compound, symmetry, theory, computed band gap [eV]
CdZrMg, P4/nmm, r²SCAN+SOC, 0.00